{"compound": "clean Si(001)-2×1", "system": "band of the Si-Si stretch of SiH2 bonded to two Si (mixed with the motion of the slab's own bonds; the higher in wavenumber of 2 such; one mode per cell) at the reacting site after the step SiH2(g) → SiH2* (at the two atoms of one dimer (bare Si and bare Si)), 2.4 nm² cell", "method": "rev-vdW-DF2", "remark": "the product may have lower forms", "mean length of the bonds involved in the stretch [Å]": 2.337}
{"compound": "(101) surface of α-cristobalite SiO₂ with 4.9 Q³ silanols/nm²", "system": "band of the Si-O stretch of O bonded to Hf and Si (mixed with the Hf-O stretch of O bonded to Hf and Si; one mode per cell) at the reacting site before the step O-HfCl3* + H2O → O-HfCl2(OH)* + HCl (earlier: HfCl4 binds at O-H and loses Cl as HCl), cell covering 1.6 square nanometres", "method": "rev-vdW-DF2", "mean length of the bonds involved in the stretch [Å]": 1.631}